Calculated properties

Within DFT-r2SCAN, a Zn atom (neighbours O at 2.01, 2.08, 2.11, 2.13, 2.18 and 2.43 Å; nearest metal Ga at 2.77 Å; 3.75 Å from the defect) at an O vacancy (charge +2; the missing O was bonded to 3 In; nearest metals In at 2.5 Å, In at 2.6 Å, In at 3.0 Å, Zn at 3.2 Å and Zn at 3.4 Å) in amorphous In-Ga-Zn-O (In:Ga:Zn = 3:1:2) (remark: such values missed their lab check; a learned potential made the glass) is found to have a QCC C_Q for Zn-67 of 14.4 MHz and an electric-field-gradient (EFG) asymmetry η of 0.63.

A Zn atom (bonded to 4 O at 1.94 to 2.27 Å) in non-crystalline Ga-Zn oxide of metal composition Ga:Zn = 2:1 (melt-quench model no. 5, without defects) was studied in r²SCAN with semicore states (remark: such values missed their lab check; a learned potential made the glass; the sign means little, as η is near 1), where its QCC C_Q for Zn-67 equals -23.5 MHz.

Within HSE06 on r²SCAN geometries, a Zn atom (bonded to 4 O; 3.91 Å from the defect) at interstitial H (charge -1; as a hydroxyl; nearest metals Zn at 2.4 Å, Zn at 2.5 Å, Zn at 2.6 Å, Zn at 2.6 Å and Ga at 3.2 Å) in amorphous Ga-Zn oxide (Ga:Zn = 1:2) (remark: such values missed their lab check; a learned potential made the glass; metals trap two of the electrons, and in HSE06 such forms are almost never as stable as charge +1; includes a lasting rearrangement of the glass) is found to have a QCC C_Q for Zn-67 of 25.6 MHz.

A Zn atom (bonded to 5 O; 3.92 Å from the defect) at an O vacancy holding two H (charge 0; as two H on metals; the missing O was bonded to 4 Zn; nearest metals Zn at 1.9 Å, Zn at 1.9 Å, Zn at 2.3 Å, Zn at 2.4 Å and Zn at 3.1 Å) in non-crystalline In-Zn oxide of metal composition In:Zn = 1:5 was studied in HSE06 on r²SCAN geometries (remark: such values missed their lab check; a learned potential made the glass; the sign means little, as η is near 1), where its QCC C_Q for Zn-67 equals 10.0 MHz.

Within DFT-r2SCAN, a Zn atom (bonded to 4 O; 2.51 Å from the defect) at interstitial H (charge -1; as a hydroxyl; nearest metals Zn at 2.4 Å, Zn at 2.5 Å, In at 2.7 Å, In at 3.0 Å and Zn at 3.1 Å) in amorphous In-Ga-Zn-O (In:Ga:Zn = 5:1:3) (remark: such values missed their lab check; a learned potential made the glass; it may ionize in a larger cell; metals trap two of the electrons, and in HSE06 such forms are almost never as stable as charge +1) is found to have a QCC C_Q for Zn-67 of 25.1 MHz and an electric-field-gradient (EFG) asymmetry η of 0.09.

Within DFT-r2SCAN, a Zn atom (bonded to 4 O; 3.76 Å from the defect) at an O vacancy (charge 0; the missing O was bonded to 2 Ga and 1 Zn; nearest metals Ga at 1.7 Å, Ga at 1.7 Å, Zn at 2.8 Å, Ga at 3.2 Å and Ga at 3.3 Å) in amorphous In-Ga-Zn-O (In:Ga:Zn = 1:3:2) (remark: such values missed their lab check; a learned potential made the glass) is found to have a QCC C_Q for Zn-67 of -21.1 MHz and an electric-field-gradient (EFG) asymmetry η of 0.45.

Within LAK on r²SCAN geometries, a Zn atom (bonded to 4 O; 2.61 Å from the defect) at interstitial H (charge -1; as a hydroxyl; nearest metals In at 2.4 Å, In at 2.5 Å, In at 2.6 Å, Zn at 2.6 Å and In at 2.9 Å) in non-crystalline In-Zn oxide of metal composition In:Zn = 2:1 (remark: such values missed their lab check; a learned potential made the glass; the structure isn't a minimum in HSE06; it may ionize in a larger cell; metals trap two of the electrons, and in HSE06 such forms are almost never as stable as charge +1; includes a lasting rearrangement of the glass; the sign means little, as η is near 1) is found to have a QCC C_Q for Zn-67 of 16.1 MHz.

Within LAK on r²SCAN geometries, a Zn atom (bonded to 5 O; 3.38 Å from the defect) at an O vacancy (charge +2; the missing O was bonded to 1 In, 2 Ga and 1 Zn; nearest metals In at 2.2 Å, Ga at 2.3 Å, Ga at 2.3 Å, Zn at 2.4 Å and Ga at 3.2 Å) in amorphous In-Ga-Zn oxide (In:Ga:Zn = 1:2:1) (remark: such values missed their lab check; a learned potential made the glass; includes a lasting rearrangement of the glass) is found to have a QCC C_Q for Zn-67 of -7.7 MHz.

A Zn atom (bonded to 4 O; 2.55 Å from the defect) at an O vacancy with one H 2.2 Å away (charge -1; as H on metal; the missing O was bonded to 1 In, 1 Ga and 1 Zn; the metals nearest to the vacant site are In at 1.6 Å, Ga at 1.7 Å, Zn at 2.5 Å, Zn at 2.7 Å and Ga at 3.7 Å) in am-InGaZnO4 was studied in DFT-r2SCAN (remark: such values missed their lab check; a learned potential made the glass; metals trap two of the electrons, and in HSE06 such forms are almost never as stable as charge +1), where its QCC C_Q for Zn-67 equals 34.5 MHz and its electric-field-gradient (EFG) asymmetry η equals 0.83.

Within HSE06 on r²SCAN geometries, a Zn atom (neighbours O at 1.91, 2.07, 2.21 and 2.24 Å; H at 1.68 Å; nearest metal Zn at 2.64 Å; 1.68 Å from the defect) at interstitial H (charge -1; as H on metal; nearest metals Zn at 1.7 Å, Zn at 1.7 Å, Ga at 2.6 Å, Ga at 3.0 Å and Zn at 3.4 Å) in amorphous Ga-Zn oxide (Ga:Zn = 1:1) (remark: such values missed their lab check; a learned potential made the glass; the structure isn't a minimum in HSE06; usually not the lowest form at this charge; the sign means little, as η is near 1) is found to have a QCC C_Q for Zn-67 of -18.7 MHz and an electric-field-gradient (EFG) asymmetry η of 0.90.

A Zn atom (bonded to 5 O; 2.45 Å from the defect) at interstitial H (charge +1; as a hydroxyl; nearest metals Zn at 2.5 Å, Zn at 2.6 Å, Zn at 2.6 Å, Zn at 2.7 Å and Zn at 2.9 Å) in non-crystalline In-Zn oxide of metal composition In:Zn = 1:2 was studied in DFT-r2SCAN (remark: such values missed their lab check; a learned potential made the glass), where its QCC C_Q for Zn-67 equals -23.3 MHz and its electric-field-gradient (EFG) asymmetry η equals 0.76.

A Zn atom (bonded to 4 O; 2.82 Å from the defect) at interstitial H (charge -1; as H on metal; nearest metals Zn at 1.6 Å, Zn at 1.7 Å, Zn at 2.8 Å, Zn at 2.8 Å and Ga at 2.9 Å) in amorphous In-Ga-Zn-O (In:Ga:Zn = 1:3:6) was studied in LAK on r²SCAN geometries (remark: such values missed their lab check; a learned potential made the glass; usually not the lowest form at this charge; includes a lasting rearrangement of the glass), where its QCC C_Q for Zn-67 equals 26.3 MHz.

A Zn atom (with a share of the trapped electrons; neighbours O at 1.97, 2.02 and 2.02 Å; nearest metal Zn at 2.32 Å; 2.17 Å from the defect) at an O vacancy holding one H (charge -1; as H on metal; the missing O was bonded to 5 Zn; nearest metals Zn at 2.0 Å, Zn at 2.0 Å, Zn at 2.2 Å, Zn at 2.4 Å and Zn at 2.5 Å) in non-crystalline Ga-Zn oxide of metal composition Ga:Zn = 1:5 was studied in HSE06 on r²SCAN geometries (remark: such values missed their lab check; a learned potential made the glass; it may ionize in a larger cell; metals trap two of the electrons, and in HSE06 such forms are almost never as stable as charge +1), where its QCC C_Q for Zn-67 equals -12.2 MHz and its electric-field-gradient (EFG) asymmetry η equals 0.81.

A Zn atom (bonded to 5 O at 1.90 to 2.43 Å) in non-crystalline In-Zn oxide of metal composition In:Zn = 1:1 (melt-quench model no. 5, without defects) was studied in r²SCAN with semicore states (remark: such values missed their lab check; a learned potential made the glass), where its QCC C_Q for Zn-67 equals 22.7 MHz.

A Zn atom (bonded to 4 O; 3.46 Å from the defect) at an O vacancy holding one H (charge -1; as H on metal; the missing O was bonded to 3 In and 1 Zn; nearest metals In at 1.6 Å, In at 2.0 Å, Zn at 2.3 Å, In at 2.7 Å and In at 3.6 Å) in non-crystalline In-Zn oxide of metal composition In:Zn = 1:3 was studied in DFT-r2SCAN (remark: such values missed their lab check; a learned potential made the glass; it may ionize in a larger cell; metals trap two of the electrons, and in HSE06 such forms are almost never as stable as charge +1), where its QCC C_Q for Zn-67 equals 25.4 MHz and its electric-field-gradient (EFG) asymmetry η equals 0.34.

A Zn atom (bonded to 3 O and 1 H; to 4 O without the defect; 1.87 Å from the defect) at an O vacancy holding one H (charge +1; as H on metal; the missing O was bonded to 1 Ga and 2 Zn; nearest metals Ga at 1.9 Å, Zn at 1.9 Å, Zn at 2.5 Å, Ga at 3.3 Å and Zn at 3.4 Å) in amorphous In-Ga-Zn-O (In:Ga:Zn = 1:1:2) was studied in DFT-r2SCAN (remark: such values missed their lab check; a learned potential made the glass; the sign means little, as η is near 1), where its QCC C_Q for Zn-67 equals 27.5 MHz and its electric-field-gradient (EFG) asymmetry η equals 0.95.

Within DFT-r2SCAN, a Zn atom (bonded to 4 O; 3.99 Å from the defect) at interstitial H (charge -1; as H on metal; nearest metals Zn at 1.6 Å, Ga at 1.8 Å, In at 3.1 Å, In at 3.3 Å and In at 3.3 Å) in amorphous In-Ga-Zn oxide (In:Ga:Zn = 3:1:1) (remark: such values missed their lab check; a learned potential made the glass; usually not the lowest form at this charge) is found to have a QCC C_Q for Zn-67 of 22.9 MHz and an electric-field-gradient (EFG) asymmetry η of 0.68.

Within HSE06 on r²SCAN geometries, a Zn atom (bonded to 4 O; 3.08 Å from the defect) at interstitial H (charge +1; as a hydroxyl; nearest metals Ga at 2.3 Å, In at 2.5 Å, In at 2.5 Å, Ga at 2.6 Å and Ga at 2.8 Å) in amorphous In-Ga-Zn oxide (In:Ga:Zn = 1:4:1) (remark: such values missed their lab check; a learned potential made the glass) is found to have a QCC C_Q for Zn-67 of 17.7 MHz.

A Zn atom (bonded to 4 O; 3.69 Å from the defect) (the higher in coupling of 2 such) at an O vacancy (charge 0; the missing O was bonded to 1 In and 3 Zn; nearest metals Zn at 1.5 Å, In at 1.9 Å, Zn at 2.3 Å, Zn at 2.5 Å and Zn at 3.7 Å) in amorphous In-Ga-Zn-O (In:Ga:Zn = 2:1:2) was studied in LAK on r²SCAN geometries (remark: such values missed their lab check; a learned potential made the glass), where its QCC C_Q for Zn-67 equals 12.1 MHz.